1. Y₂O₂Te (space group I4/mmm, #139), -1% isotropic strain within the (001) plane: PBEsol CBM effective mass 2.02 m₀
2. TaLuO₄ (space group Cmmm, #65): WC (remark: doubtful) CBM effective mass 0.87 m₀
3. colquiriite AlCaLiF₆: PBE CBM effective mass 0.59 m₀
4. Ge₂CO₆ (space group C222, #21), cell parameters taken from Si₂CO₆: PBE CBM effective mass 0.51 m₀
5. HfZrO4 (space group I41/a): PBEsol CBM effective mass 0.82 m₀
6. MgPbLi₂P₂O₈ (space group P3̄, #147), -0.8% uniaxial deformation along [112̄0]: PBE (remark: doubtful) CBM effective mass 0.73 m₀
7. ordered Mg₀.₅Zn₀.₅Se (space group Cm, #8), +0.8% isotropic strain within the (100) plane: r²SCAN CBM effective mass 0.18 m₀
8. 3R-MoS₂ (space group R3m, #160), +0.5% isotropic strain within the (0001) plane: non-SCC DFTB+LJ (tight binding) CBM effective mass 0.87 m₀ [expt.: MoS2 (P63/mmc): electron mass = 0.85 m_e (approximate, electron-doped surface layer, density of order 1e13 cm-2, ARPES)]
9. SnZrBa₂O₆ (space group P4/mmm, #123): LAK CBM effective mass 0.40 m₀
10. InGaAl2O6 (space group R3), +1% biaxial strain in the (0001) plane: PBE CBM effective mass 0.29 m₀
11. Zn₃SeTe₂ (space group P3m1, #156), +2% isotropic strain within the (0001) plane: LDA CBM effective mass 0.07 m₀
12. MgCdZn2O4 (space group Amm2), +1.5% uniaxial strain along [010]: PBE CBM effective mass 0.18 m₀
13. AuRbSe (space group Cmcm, #63), +1.6% isotropic strain within the (100) plane: PBEsol CBM effective mass 0.39 m₀
14. ordered Mg₀.₄Hg₀.₆O (space group Imm2, #44): LDA (remark: doubtful: the gap is so narrow that the bands may be inverted) CBM effective mass 0.26 m₀
15. BiOBr (space group Pnma), +2.25% biaxial strain in the (001) plane: r²SCAN CBM effective mass 0.62 m₀
16. HfSi₃C₄ (space group P3m1, #156), pressurized to 20 GPa: GFN1-xTB (tight binding) CBM effective mass 3.28 m₀
17. h-BN (space group P6₃/mmc, #194): rev-vdW-DF2 CBM effective mass 0.52 m₀
18. cubic Cs₃Sb: r²SCAN CBM effective mass 0.19 m₀
19. BiKF₄ (space group Cmmm, #65): r²SCAN (remark: doubtful) CBM effective mass 1.11 m₀
20. ordered Ga₁.₅Al₀.₅O₃ (space group Cm, #8), -2% uniaxial deformation along [010]: PBEsol CBM effective mass 0.28 m₀
21. Ga4Se3S (space group P3m1), -4.5% biaxial strain in the (0001) plane, other dimensions held: r²SCAN+D3(BJ) CBM effective mass 0.47 m₀
22. pre-perovskite TiPbO₃, -1.5% isotropic strain within the (001) plane: PBE CBM effective mass 1.08 m₀
23. AlScLa₂O₆ (space group R3̄, #148), -0.8% isotropic strain within the (0001) plane: BLYP (remark: doubtful) CBM effective mass 3.42 m₀
24. ordered Mg₂AsBr₀.₅Cl₀.₅ (space group P2/m, #10): r²SCAN (remark: doubtful) CBM effective mass 0.32 m₀
25. GeSi3O8 (space group C2): PW91 CBM effective mass 0.71 m₀
26. Cd₆S₂SeTe₃ (space group Cm, #8), -2% isotropic strain within the (001) plane: LDA CBM effective mass 0.06 m₀
27. GeSn₂N₄ (space group Pm, #6): PBE CBM effective mass 0.14 m₀
28. HfTiCl8 (space group P2): r²SCAN (remark: doubtful) CBM effective mass 5.27 m₀
29. Se (space group P3121): LDA CBM effective mass 0.08 m₀
30. Na4SeSO8 (space group F222): PBEsol CBM effective mass 0.66 m₀
31. HfSn₂S₆ (space group P3̄m1, #164): PBEsol CBM effective mass 0.50 m₀
32. MoTiZnO₆ (space group Cm, #8): RPBE (remark: doubtful) CBM effective mass 2.63 m₀